formula  case  theory  remark  result
amorphous ZrO2  H on O's site, mean over sites, Fermi level at the valence band's top, against H2 molecules and O2 molecules  hybrid DFT (HSE06)  this method failed its lab check; a learned potential made the glass  E$_{form}$ for charge state +1 0.63 eV; E$_{form}$ for charge state 0 5.21 eV
amorphous Si90Mg10 oxide  -  r2SCAN with HSE06's shift  a learned potential made the glass  calculated E$_{Tauc}$ 7.214 eV; n(633 nm) 1.493
amorphous Al86Hf14 oxide  -  r2SCAN with HSE06's shift  a learned potential made the glass  calculated E$_{Tauc}$ 5.934 eV; n(633 nm) 1.751
amorphous As21Ga13Te66  -  hybrid DFT (HSE06)  a learned potential made the glass  calculated band gap (tail states excluded) 1.300 eV
glassy Ga$_{40}$O$_{60}$  substitutional P on the Ga site (PGa), mean across sites  hybrid DFT (HSE06)  this method failed its lab check; a learned potential made the glass; only 2 of 6 sites gave a value  Hubbard correlation energy U_eff of the center with charge +1 -1.63 eV; Hubbard correlation energy U_eff of the center with charge 0 2.73 eV
glassy ZrO$_2$/TiO$_2$-doped SiO$_2$ (12 mol% ZrO$_2$ and 11 mol% TiO$_2$)  -  r2SCAN with HSE06's shift  a learned potential made the glass  calculated E$_{Tauc}$ 5.106 eV; n(633 nm) 1.603
glassy SiO$_2$-GeO$_2$-Al$_2$O$_3$ (molar ratio 59.7:29.8:10.5)  -  r2SCAN+rVV10  a learned potential made the glass; the cells have voids  κ$_{min}$ (Cahill-Pohl, 300 K) 0.92 W m⁻¹ K⁻¹; Cahill-Pohl minimum thermal conductivity at high temperature 1.0 W m⁻¹ K⁻¹; longitudinal speed of sound 5.16 km s⁻¹; transverse sound speed c$_T$ 3.01 km s⁻¹
glassy SnO$_2$-In$_2$O$_3$-MgO (molar ratio 65.9:13.6:20.5)  -  r2SCAN+rVV10  a learned potential made the glass  harmonic c$_V$ at 100 K 0.163 J/g·K; harmonic c$_V$ at 150 K 0.248 J/g·K; harmonic c$_V$ at 200 K 0.315 J/g·K; harmonic c$_V$ at 250 K 0.365 J/g·K; harmonic c$_V$ at 300 K 0.401 J/g·K; harmonic c$_V$ at 400 K 0.446 J/g·K
amorphous Hf50La34Al16 oxynitride with 21% N  -  r2SCAN with HSE06's shift  a learned potential made the glass  calculated E$_{Tauc}$ 3.985 eV; n(633 nm) 2.160
amorphous C84Si9O7 at 2.307 g/cm³  -  r2SCAN+rVV10  a learned potential made the glass; this method failed its lab check; its conductivities tend to be low  Allen–Feldman thermal conductivity κ$_{AF}$ at T = 600 K 2.10 W m⁻¹ K⁻¹
glassy Se$_{39}$Sb$_{24}$As$_{21}$Ge$_{16}$  -  r2SCAN with HSE06's shift  a learned potential made the glass  n(1550 nm) 3.647
amorphous Si79H21 at 2.191 g/cm³  -  r2SCAN with HSE06's shift  a learned potential made the glass; this method failed a lab check: refractive index  n(633 nm) 3.891
glassy As$_{46}$Se$_{33}$Si$_{21}$  -  r2SCAN+rVV10  a learned potential made the glass  volumetric mass density 3.94 g cm⁻³
glassy Te$_{47}$Ge$_{32}$Se$_{21}$  -  r2SCAN+rVV10  a learned potential made the glass  mass per unit volume 5.069 g cm⁻³; Young modulus 19.538 GPa; average number of nearest neighbors per atom 2.683; avg. bond length 2.581 Å; formation energy per atom (E$_{form}$) -0.017 eV atom⁻¹
amorphous In70Si30 oxide  -  DFT (r2SCAN)  a learned potential made the glass  static dielectric constant ε$_0$ 11.597
glassy Se$_{56}$Sb$_{34}$Ge$_5$S$_5$  -  r2SCAN+rVV10  a learned potential made the glass; this method failed its lab check; its conductivities tend to be low  Allen-Feldman thermal conductivity at 300 K 0.167 W m⁻¹ K⁻¹; thermal diffusivity a (T = 300 K) 0.127 mm²/s